Calculated properties

We ran DFT (r2SCAN) on substitutional Hf on the Si site complexed with substitutional F on the O site in low quartz (SiO2) (charge state +1) and found that its atoms-in-molecules (AIM) charge of one oxygen atom 1.8 Å from the defect's center is -1.41 e, its average net Bader charge of 2 oxygen atoms at a distance of 1.9 Å from the defect centre is -1.40 e, its atoms-in-molecules (AIM) charge of one silicon atom 3.0 Å from the defect's center is 3.24 e, its atoms-in-molecules (AIM) charge of one silicon atom 3.2 Å from the defect's center is 3.21 e, its atoms-in-molecules (AIM) charge of one silicon atom 3.3 Å from the defect's center is 3.22 e and its atoms-in-molecules (AIM) charge of one oxygen atom 3.4 Å from the defect's center is -1.61 e.
We ran optB88-vdW//rev-vdW-DF2 on incoming H atom adsorbed on Ru(0001) with 11.8 Si per nm² already on the surface (slab area 1.02 × 10⁻¹⁴ cm² per cell) (remark: the same calculation in rev-vdW-DF2 missed its lab check on clean surfaces; the surface itself rearranges; the layer rearranges into a lower form than its reference) and found that its ΔEf (vs. H2(g)) is -0.69 eV and its change in E_ads with respect to the pristine surface (positive = less strongly bound) is -0.14 eV.
We ran hybrid DFT (HSE06) on substitutional H in diamond (C) (remark: the host's gap may be too narrow; this method missed its lab check) and found that its (+/0) thermodynamic transition level above the valence band edge is 0.55 eV, its (+/0) thermodynamic transition level below the conduction band edge is 4.75 eV, its (0/-) thermodynamic transition level above the valence band edge is 2.37 eV, its (0/-) thermodynamic transition level below the conduction band edge is 2.93 eV, its (-/2-) thermodynamic transition level above the valence band edge is 4.46 eV and its (-/2-) thermodynamic transition level below the conduction band edge is 0.84 eV.
When gaseous [Cu(iPr-amd)]2 (name: (N,N'-diisopropylacetamidinato)copper dimer) is calculated with ωB97X-D3(BJ), the r(Cu-Cu) is 2.441 Å and the shortest Cu–N distance is 1.905 Å.
We ran DD-r²SCAN on C on O's site in monoclinic HfO2 (P21/c) (on the O site with 3 Hf neighbours at a mean 2.08 Å, net spin 0 μB at charge +6 and 1 μB at charge +5) (remark: it has rearranged away from the named sites; one charge is never the lowest (negative U); an unsure charge correction; the host also self-traps holes; such barriers missed their lab check, and real ones can be far lower) and found that its ΔEb for hole capture, q = +5 (classical, from potential energy curves along the configuration coordinate) is 0.09 eV and its ΔEb for h⁺ capture (Marcus), initial charge state +5 is 0.13 eV.
We ran r²SCAN+rVV10 on Al impurity replacing Hf at the 180° DW on (100) in the polar o-phase (Pca2_1) of HfO2 (wall without tetragonal-mode reversal or polar-layer shift, moving with O kept inside its cation tetrahedron, one q = -1 defect per 51 Å² of wall, located at (0, 0, 0) in the non-polar parent cell) (remark: not checked against measurements; depends on the cell's width) and found that its activation energy for motion of an equal area of pristine domain wall is 0.308 eV.
When the band of the torsion of CH3 bonded to C (mixed with the skeletal bend at N bonded to two C and Hf; 2 modes per cell) at the reacting site after the step O-H* + Hf(NEtMe)4 → O-Hf(NEtMe)3* + HNEtMe on Ge(100)-(2×1), with one OH and one H on each dimer, and every OH on the same side of the row (1.3 nm² cell) is calculated with r²SCAN+rVV10 (remark: the product may have lower forms), the portion of the band attributable to the stated motion is 28 %.
We ran rev-vdW-DF2 on Cl atom transfer from adsorbed SiCl2 to the Si-terminated CoSi2(111) surface, leaving SiCl* (remark: this method missed its lab check) and found that its transition-state energy relative to the adsorbed reactant is 0.71 eV and its transition-state level on the energy profile, with the gas-phase reactant as zero is -1.54 eV.